According to HSE06, C on Ge's site next to a vacancy of Ge in diamond-cubic Ge (Fd-3m) (at the measured lattice, charge -1, spin 1/2, about Cs symmetry, nucleus: Ge with 4 Ge at 2.45 to 2.46 Å, 5.81 Å from the atom with the most spin) (remark: sensitive to the k-mesh; the isotropic part lacks core polarization) has an a_iso(⁷³Ge) of -3.04 MHz and a b(⁷³Ge) (hyperfine tensor with A∥ = a + 2b) of -0.79 MHz.